Simulation summary

Crystal  Case  Method  Remark  Quadrupole coupling C_Q of ⁷¹Ga [MHz]
low-density amorphous structure of InGaZnO4 at 5.24 grams per cubic centimetre  Ga atom (bonded to 4 O at 1.83 to 1.91 Å) (the lower in coupling of 2 such), non-defective cell, melt-quench realization 7  LAK on r²SCAN geometries  such values missed their lab check; a learned potential made the glass  -15.5